* P21/m TiS3(101) on R-3m CdCN2(01-12): r2SCAN+rVV10 with HSE06 band edges valence offset (film less substrate) -0.35 eV, conduction offset (film less substrate) -2.86 eV
* Fm-3m Pd(100) on P4/nmm WO3(001): r2SCAN+rVV10 shortest distance across 2.11 Å, interface dipole -1.30 eV
* trigonal Nd2O2Se(0001)/cubic SnTe(111): r2SCAN+rVV10 work of separation 0.31 J/m², shortest distance across 2.30 Å, interface dipole -0.56 eV
* Nb5Si3 on a Si(111) substrate, with S segregation: r²SCAN interface energy 1.03 J/m²
* PtSSe/PtTe2 van der Waals heterostructure: HSE06 with r2SCAN's spin-orbit shift theoretical lower sheet's gap 0.646 eV, theoretical upper sheet's gap 2.111 eV
* Sn in place of Ga at the interface of Al(001) on GaAs(001), ending in As, 1.56×10¹⁴ per cm²: HSE06 (remark: an idealized interface; the same calculation in r2SCAN failed its lab check on Si and Ge) energy relative to the main interface site (in place of Ga, in the interior of GaAs) 0.84 eV, energy relative to the main interface site (in place of Ga, in the fourth atomic layer of GaAs) 0.31 eV, energy relative to the main interface site (in place of Ga, in the second atomic layer of GaAs) 0.00 eV
* Ir(001) on CaWO4(001) (scheelite structure): r2SCAN+rVV10 spacing 1.87 Å
* P4/nmm BiOF(001) on P63/m Si3N4(10-10): r2SCAN+rVV10 with HSE06 band edges valence offset (film less substrate) -1.29 eV
* Pb3Ir on an amorphous Al2O3 substrate: r²SCAN (remark: a learned potential made the glass; this method failed a lab check: effective work function on HfO₂) effective work function 4.076 eV
* half-Heusler TaRuSb(110)/pyrochlore La2Zr2O7(110) stack: r2SCAN+rVV10 with HSE06 band edges valence offset (film less substrate) 3.37 eV, conduction offset (film less substrate) -0.93 eV
* Pm-3m AuZn(111) on Cmcm DyCl3(010): r2SCAN+rVV10 (remark: this method failed a lab check: work of separation) work of separation 0.34 J/m²
* cubic ScPd3(100)/cubic RuS2(100): r2SCAN+rVV10 (remark: this method failed a lab check: work of separation) work of separation 2.46 J/m²
* junction between β-Al1.5In0.5O3 and β-Al0.5Ga1.5O3, strained to β-Al0.75Ga1.25O3 (001): a dielectric-dependent hybrid with spin–orbit coupling (remark: this method failed a lab check: barrier for holes) hole barrier from the first layer into the second -0.175 eV
* Cmcm InI(010) on I-4 ZnAl2Se4(100): r2SCAN+rVV10 work of separation 0.16 J/m², shortest distance across 3.47 Å, interface dipole 0.16 eV
* Pt(001)/Hf-terminated SrHfO3(010): r2SCAN+rVV10 with HSE06 band edges electron barrier 3.24 eV
* P-6m2 TaN(11-20) on P63mc ZnO(11-20): r2SCAN+rVV10 with HSE06 band edges (remark: this method failed a lab check: a barrier's change between two metals on one substrate) electron barrier -0.05 eV, hole barrier 2.57 eV